{"formula": "In₂Al₅P₃As₄", "sg": "R3m, No. 160", "xc": "DFT (PBEsol)", "formation energy per atom [eV atom⁻¹]": -0.38}
{"formula": "ZnHg₃S₄", "sg": "Amm2, No. 38", "xc": "DFT (PBEsol)", "formation energy per atom [eV atom⁻¹]": -0.30}
{"formula": "KMgCuS₂", "sg": "P2/c, No. 13", "xc": "DFT (PBEsol)", "formation energy per atom [eV atom⁻¹]": -1.01}
{"formula": "Pt₉Al₂Sn", "sg": "P3̄m1, No. 164", "xc": "AM05", "remark": "doubtful: it includes the strain energy of another functional's geometry", "formation energy per atom [eV atom⁻¹]": -0.59}
{"formula": "BeHg2ZnTe4", "sg": "R3m", "xc": "r2SCAN meta-GGA", "formation energy per atom [eV atom⁻¹]": -0.29}
{"formula": "KHBr₂", "sg": "C2/c, No. 15", "xc": "DFT (PBEsol)", "formation energy per atom [eV atom⁻¹]": -1.11}
{"formula": "Y₆InBiO₂", "sg": "Fm3̄m, No. 225", "xc": "HSE06 hybrid DFT", "formation energy per atom [eV atom⁻¹]": -1.44}
{"formula": "ZrHgSe₂", "sg": "R3m, No. 160", "xc": "DFT (PBEsol)", "formation energy per atom [eV atom⁻¹]": -0.96}
{"formula": "Ba₂HgS₂Br₂", "sg": "C2/m, No. 12", "xc": "r2SCAN meta-GGA", "formation energy per atom [eV atom⁻¹]": -1.88}
{"formula": "V₅Ga", "sg": "Cmmm, No. 65", "xc": "DFT-LDA", "formation energy per atom [eV atom⁻¹]": -0.14}
{"formula": "Zr₃WO₈", "sg": "P1, No. 1", "xc": "HSE06 hybrid DFT", "remark": "doubtful: it includes the strain energy of another functional's geometry", "formation energy per atom [eV atom⁻¹]": -3.02}
{"formula": "K₂NaInF₆", "sg": "I4/m, No. 87", "xc": "HSE06 hybrid DFT", "formation energy per atom [eV atom⁻¹]": -2.85}
{"formula": "PtNiSi4", "sg": "R-3m", "xc": "DFT-LDA", "formation energy per atom [eV atom⁻¹]": -0.45}
{"formula": "LaCuAl₅", "sg": "P4/mmm, No. 123", "xc": "DFT (PBEsol)", "formation energy per atom [eV atom⁻¹]": -0.23}
{"formula": "Y₂SnSe₄", "sg": "C2/m, No. 12", "xc": "r²SCAN+D3(BJ)-ATM", "remark": "doubtful: it includes the strain energy of another functional's geometry", "formation energy per atom [eV atom⁻¹]": -1.65}
{"formula": "SrCO₃", "sg": "R3m, No. 160", "xc": "PBEsol+D3(BJ)", "formation energy per atom [eV atom⁻¹]": -2.52, "measured": "SrCO3 (Pnma): formation enthalpy = -1220.1 kJ/mol, or -2.5291 eV/atom (298 K)"}
{"formula": "Mg₄IrAuIn₂", "sg": "P6̄m2, No. 187", "xc": "r²SCAN+rVV10", "formation energy per atom [eV atom⁻¹]": -0.36}
{"formula": "TiNbWRu", "sg": "Pmmm, No. 47", "xc": "r2SCAN meta-GGA", "formation energy per atom [eV atom⁻¹]": -0.31}
{"formula": "NbMoSeTe₃", "sg": "P3m1, No. 156", "xc": "HSE06 hybrid DFT", "remark": "doubtful: it includes the strain energy of another functional's geometry", "formation energy per atom [eV atom⁻¹]": -0.56}
{"formula": "CaInI3", "sg": "Cmcm", "xc": "DFT (PBEsol)", "formation energy per atom [eV atom⁻¹]": -1.32}
{"formula": "Sr₂CuPdCl₈", "sg": "Fmmm, No. 69", "xc": "PET-OMat-S+D3(BJ) (machine-learned potential)", "remark": "not the ground state", "formation energy per atom [eV atom⁻¹]": -1.73}
{"formula": "K₂GaF₅", "sg": "P4/mmm, No. 123", "xc": "SG4", "formation energy per atom [eV atom⁻¹]": -2.72}
{"formula": "TiSn₂S₃Se₃", "sg": "P3m1, No. 156", "xc": "rVV10", "formation energy per atom [eV atom⁻¹]": -0.65}
{"formula": "RbGe2N2I3", "sg": "Pmmn", "xc": "DFT (PBEsol)", "formation energy per atom [eV atom⁻¹]": -0.06}